{"compound": "amorphous-phase InGaZnO4", "system": "O atom (of a hydroxyl; neighbours Zn at 1.98 Å (which has 4 O), In at 2.20 Å (6 O), In at 2.46 Å (6 O); H at 0.980 Å; 0.98 Å from the defect) at interstitial H (charge +1; as a hydroxyl; nearest metals Zn at 2.4 Å, In at 2.7 Å, In at 2.9 Å, Zn at 2.9 Å and In at 2.9 Å), 1 eV line broadening, absolute energy scale set by the measured peak of ZnO", "method": "r²SCAN with half a core hole", "remark": "such values missed their lab check; a learned potential made the glass; includes a lasting rearrangement of the glass", "O K-edge absorption onset at a cross section of 0.25 Mb [eV]": 533.62, "spectral centroid E_c of the oxygen K-edge absorption in the range 528 to 548 eV [eV]": 539.88, "energy position of peak 1 of 2 in the O K-edge X-ray absorption near-edge structure [eV]": 539.4, "O K-edge absorption peak energy (2nd of 2 peaks) [eV]": 547.0}